First-principles data

When a freestanding sheet of PdTeI2 (P21/m, no. 11) (1L nanosheet) is calculated with rev-vdW-DF2, the calculated lowest direct bandgap is 0.551 eV.

When the (010) surface of Zn2HfO4 (Pbam) (9.6 Å film) is calculated with DFT-LDA, the calculated lowest direct bandgap is 2.754 eV.

When the (11-20) surface of Ge5S2Se2Te (R3m, no. 160) (thickness t = 7.8 Å) is calculated with HSE12+SOC, the calculated lowest direct bandgap is 1.626 eV.

We ran HSEsol on the (10-10) surface of CdGa2HfO6 (P-3m1) (5.9 Å film) and found that its calculated lowest direct bandgap is 3.063 eV.